Simulation summary

DD-r2SCAN run on bixbyite Y2O3, Al_{Y} center, charge-state-specific ground-state geometry (remark: not checked against measurements) finished: transition level above valence band (0/-1) = 6.08 eV, pressure coefficient of the transition level's height above the valence band (0/-1) = 21 meV/GPa, pressure coefficient of the transition level's depth below the conduction band (0/-1) = 8 meV/GPa
HSE06 on r2SCAN+rVV10 geometries run on ZrO2:Sr (Pca2₁, 3.12% cation-site substitution, 1.56% of O sites vacant for charge balance), ε = -1% (biaxial), (111) film, Zr31SrO63 SQS supercell, uniform P reversal, oxygen moving across the cation planes via a Pbcm structure (remark: not checked against measurements) finished: switching barrier = 153.3 meV per formula unit
RPBE run on interstitial oxygen impurity in an asymmetric Σ75 coincidence boundary of fcc rhodium, (3 -4 0)/(2 -11 10), 52.2°, stability rank 148 (of 164 sites, from the most stable down) by ML interatomic potential, 0.92 solute atoms per nm² of area (remark: not checked against measurements) finished: segregation energy from its most stable site in bulk Rh (negative if bound) = -0.07 eV
HSE06 hybrid DFT run on 4H-SiC, (O_{i} + C_{i}) complex, 4H polytype, charge -1, spin 1/2, about Cs symmetry, nucleus: C with 1 C at 1.41 Å and 2 Si at 1.76 to 1.82 Å, part of the defect and with the most spin finished: isotropic ¹³C hyperfine coupling a = 42.5 MHz, axial ¹³C hyperfine coupling b (A∥ = a + 2b) = 53.9 MHz, net spin on the atom (in its Voronoi cell) = 0.577 electrons, net s spin on the atom (in its PAW sphere) = 0.016 electrons, net p spin on the atom (in its PAW sphere) = 0.294 electrons
detailed balance with unit sticking on rev-vdW-DF2 run on atomic I adsorbed on Ru/Si-terminated CsCl-type RuSi(110) (remark: this method missed its lab check on binding energies) finished: log10 of the desorption rate constant in s⁻¹ (200 °C) = -14.7, log10 of the desorption rate constant in s⁻¹ (300 °C) = -9.7, log10 of the desorption rate constant in s⁻¹ (400 °C) = -6.2
r2SCAN+rVV10 run on clean Ru(0001), surface Ru atom (bonded to H and 9 Ru, and to C of the adsorbate; level with the adsorbate-free surface's top heavy atom; one of 3 alike) beside reacted GaEt3 (split into C2H5Ga (on Ru) and 2 × C2H5 (on Ru)), adsorbed at a surface density of 0.99 × 10¹⁴ per cm² (remark: other products may be lower) finished: bond length Ru-H = 1.94 Å, shortest bond length Ru-Ru = 2.58 Å, longest bond length Ru-Ru = 2.74 Å, bond length Ru-C (to the adsorbate) = 2.36 Å
r2SCAN meta-GGA run on gallium zinc oxide (amorphous, 1 Ga per 1 Zn), Ga atom (neighbours O at 1.78, 1.84 and 1.88 Å; nearest metal Ga at 2.61 Å; 2.3 Å from the defect) at an O vacancy holding one H (charge 0; as H on metal; the missing O was bonded to 3 Ga; nearest metals Ga at 1.8 Å, Ga at 1.9 Å, Ga at 2.3 Å, Zn at 3.1 Å and Zn at 3.2 Å) (remark: not checked against measurements; a learned potential made the glass; this method's Ga and In couplings were 30 to 70% too small in two measured radicals; the isotropic part lacks core polarization; this form is never the stable one in HSE06) finished: isotropic ⁶⁹Ga hyperfine coupling = 668 MHz, principal ⁶⁹Ga hyperfine value (smallest in size) = 613 MHz, principal ⁶⁹Ga hyperfine value (middle in size) = 621 MHz, principal ⁶⁹Ga hyperfine value (largest in size) = 770 MHz
HSE06 on r2SCAN geometries run on In-Ga-Zn oxide (amorphous, 4:2:3 metal atomic ratio), O atom (bonded to 1 Ga and 3 Zn; 3.26 Å from the defect) at interstitial H (charge +1; as a hydroxyl; nearest metals Zn at 2.3 Å, Zn at 2.4 Å, In at 2.7 Å, In at 2.8 Å and Ga at 2.9 Å) (remark: such values missed their lab check; a learned potential made the glass; the structure isn't a minimum in HSE06; includes a lasting rearrangement of the glass) finished: quadrupole coupling C_Q of ¹⁷O = 3.55 MHz
RPBE//rev-vdW-DF2 run on CH3OH* dissociation to CH3O* + H* over the hexagonal MoSi2(10-11) surface with Si termination (remark: not checked against measurements) finished: reaction energy (each species adsorbed separately) = -0.93 eV
HSE06 on r2SCAN geometries run on low-density a-InGaZnO4 (ρ = 4.75 g/cm³), O atom (bonded to 1 In, 1 Ga and 1 Zn at 1.85 to 2.12 Å), pristine, quenched model 4 (remark: such values missed their lab check; a learned potential made the glass) finished: quadrupole coupling C_Q of ¹⁷O = 6.06 MHz
r2SCAN+rVV10 run on β-Si3N4(0001) with 6.0 NH2 and 6.0 NH per nm², band of the rock of CH3 bonded to C (mixed with the rock of CH3 bonded to N; C-C stretch of CH3 bonded to C; the highest in wavenumber of 3 such; 2 modes per cell) at the reacting site after the step N-H* + Hf(NEtMe)4 → N-Hf(NEtMe)3* + HNEtMe, 1.5 nm² cell (remark: such values missed their lab check in r2SCAN+rVV10; the product may have lower forms) finished: harmonic wavenumber of the band's lowest mode = 1061 cm-1, harmonic wavenumber of the band's highest mode = 1084 cm-1
scalar-relativistic ωB97M-V run on two-atom system of uncharged S and Ta in free space, lowest-lying state found, central collision (b = 0), energy in the centre-of-mass frame (remark: not checked against measurements; lacks spin-orbit coupling, which matters here) finished: distance of closest approach (at 1 eV) = 1.648 Å, distance of closest approach (at 3 eV) = 1.602 Å, distance of closest approach (at 10 eV) = 1.487 Å, distance of closest approach (at 30 eV) = 1.309 Å, distance of closest approach (at 100 eV) = 1.048 Å, distance of closest approach (at 300 eV) = 0.813 Å